Simulation summary

Within PBE0-D3(BJ)//ωB97X-D3(BJ), the gas-phase dissociative ionization e⁻ + ZrEtCl → ZrCl⁺ + C2H5 + 2 e⁻ (remark: not checked against measurements; a ground state's spin is unsure) is found to have a thermochemical threshold at 0 K of 9.52 eV.

the reaction AlHBr* → AlBr* + H* on Al-terminated Al3Ti(110) was studied in RPBE//rev-vdW-DF2, where its reaction barrier measured from the adsorbed reactant equals 0.35 eV.

An O atom (bonded to 2 In and 2 Ga; 2.47 Å from the defect) at an O vacancy holding two H (charge 0; as two H on metals; the missing O was bonded to 2 In and 1 Zn; nearest metals In at 2.0 Å, Zn at 2.3 Å, In at 2.4 Å, Ga at 2.8 Å and Ga at 3.4 Å) in amorphous In-Ga-Zn oxide (In:Ga:Zn = 3:2:1) was studied in HSE06 on r²SCAN geometries (remark: such values missed their lab check; a learned potential made the glass), where its C_Q (e²qQ/h) of ¹⁷O equals -3.05 MHz.

Within rev-vdW-DF2, 3-atom Ag cluster supported on α-cristobalite SiO$_2$(101) with a single-silanol density of 4.9 nm⁻² (unreacted with the surface) (remark: the same calculation in r2SCAN+rVV10 missed its lab check; may include a change of the surface itself) is found to have an energy of the heaped or upright form less the flat-lying form of -0.05 eV.

Within HSE06 (relaxed in HSE06), hydrogen interstitial (H_i) in a-In-Ga-Zn-O with In:Ga:Zn = 3:1:1 (168-atom sample no. 7, Fermi level at the conduction band minimum, against ½H2) (remark: a learned potential made the glass; the activation energy is too high, to judge by measurements) is found to have an E$_{form}$,min + E$_{mig}$ (long-range), charge +1 of -0.15 eV.

NiSi in Pmmn (with the a axis shorter than b) was studied in DFT-r2SCAN (remark: not checked against measurements), where its ballistic conductance per unit area across the (001) plane equals 0.600 ×10¹⁵ S/m², its ballistic conductance per unit area across the (100) plane equals 0.513 ×10¹⁵ S/m², its ballistic conductance per unit area across the (010) plane equals 0.490 ×10¹⁵ S/m², its ballistic conductance per unit area across the (110) plane equals 0.505 ×10¹⁵ S/m², its ballistic conductance per unit area across the (101) plane equals 0.576 ×10¹⁵ S/m² and its ballistic conductance per unit area across the (011) plane equals 0.554 ×10¹⁵ S/m².

Within rev-vdW-DF2//r²SCAN+rVV10, the reaction O-H* + MoO2Cl2 → O-MoO2Cl* + HCl at a full inhibitor layer of 3-hexyne (bound by hexyne + H* → C6H11*; 2.7 per nm²), less one molecule per cell, on amorphous MoO$_3$ with 4.1 OH/nm² (model of the native oxide on Mo) (1.46 nm² cell) (remark: not checked against measurements; from a constrained structure, not a true saddle; one patch of a glass that a learned potential made; the products lie above the transition state) is found to have a ΔE$_{TS}$ (vs. separated reactants) of 0.16 eV and an increase in TS energy caused by the inhibitor, relative to the uninhibited surface, each at its best site of -0.01 eV.

the gas-phase reaction Hf(OEt)4 → Hf(OH)(OEt)3 + C2H4 was studied in PBE0-D3(BJ) (remark: not checked against measurements), where its enthalpy of activation at 298 K (one step) equals 271.2 kJ mol⁻¹ and its single-step entropy of activation, ΔS‡, at 298 K and 1 bar equals -2 J/(mol K).

Within optB88-vdW//rev-vdW-DF2, B2 ZrZn (remark: not checked against measurements) is found to have an enthalpy of formation of -0.30 eV per atom.

the gas-phase dissociative ionization e⁻ + GeMe2Br2 → GeMeBr2 + CH3⁺ + 2 e⁻ was studied in CCSD(T)//ωB97X-D3(BJ) (remark: not checked against measurements), where its thermochemical threshold at 0 K equals 13.16 eV.

An Er atom occupying a Zr lattice site in ordered Hf$_{0.5}$Zr$_{0.5}$O$_2$ in P$\bar{1}$ (an ordered alloy) was studied in DD-RSH-CAM (remark: this charge state isn't settled), where its closest erbium–oxygen distance, charge state +3 equals 2.12 Å, its Er dopant offset from the lattice site at q = +3 equals 0.53 Å, its closest erbium–oxygen distance, charge state +1 equals 2.17 Å, its Er dopant offset from the lattice site at q = +1 equals 0.20 Å, its closest erbium–oxygen distance, charge state -1 equals 2.17 Å and its Er dopant offset from the lattice site at q = -1 equals 0.04 Å.

the gas-phase reaction Zr(NMe2)3(OtBu) → Zr(NMe2)2(OtBu) + NMe2 was studied in a collision-limit estimate on PBE0-D3(BJ) (remark: not checked against measurements), where its upper bound on log10(k∞/s⁻¹) at 200 °C equals -18.6, its upper bound on log10(k∞/s⁻¹) at 300 °C equals -11.9 and its upper bound on log10(k∞/s⁻¹) at 400 °C equals -7.1.

A C atom (in C5H5Ru; bonded to H, 2 C and Ru; one of 5 alike) of the adsorbed product of the step RuCp2 → Ru(C5H5)* + C5H5* on bare Cu(111) (coverage 1.14 per nm²) was studied in r²SCAN ΔSCF on r²SCAN+rVV10 geometries (remark: not checked against measurements; the product may have lower forms), where its C 1s core-electron binding energy shift (ΔCEBE) from C attached to H, 2 C and Ru in an isolated RuCp2 molecule after adding the work function of the surface without adsorbate equals -0.66 eV, its initial-state part of the C 1s shift (relative to C bonded to H, 2 C and Ru in gaseous RuCp2, after adding the adsorbate-free surface's work function) equals 1.55 eV and its final-state (screening) part of the C 1s shift (relative to C bonded to H, 2 C and Ru in gaseous RuCp2, after adding the adsorbate-free surface's work function) equals -2.21 eV.

Within r²SCAN+rVV10, the reaction Si-N + H2 → Si-H + H-N of one molecule with one Si-N bond in a-Si$_2$N$_2$O (at one 1.73 Å bond picked as typical, with the attacked Si bonded to 1 O and 3 N, and the leaving N to 3 Si at angles of 86° and 119° to the bond, before the molecule comes) (remark: a learned potential made the glass) is found to have an attacked-Si Bader charge of 3.12 e and a Bader effective charge of the departing N atom of -2.34 e.

Within DFT-PBEsol, an atomic H adsorbate on the (0001)-oriented surface of Ru in P6$_3$/mmc (unreconstructed, with the A step (close-packed, with a square microfacet), on the vicinal (01-19) surface with terraces 10.5 Å wide on average, between A and B steps in turn, one H per 8.1 Å of step, with H at the step, in an hcp hollow, bonded to 2 Ru of the step's edge and 1 Ru of the terrace) is found to have a vertical distance above the unrelaxed step edge of 1.06 Å, a lateral offset from the unrelaxed step edge toward the lower terrace of -0.66 Å and a shortest H-Ru interatomic distance of 1.87 Å.

tetragonal (P42/nmc) HfO2 with Sr on 6.25% of the cation sites and compensating vacancies on 3.12% of the O sites, with the dopants filling adjacent cation planes in turn, normal to the polar phase's b axis (stress-free, Hf30Sr2O62 cell) was studied in DFT-PBEsol (remark: not checked against measurements; the tetragonal cell is distorted, and is tetragonal only on average), where its average high-frequency dielectric constant ε$_∞$ equals 5.05.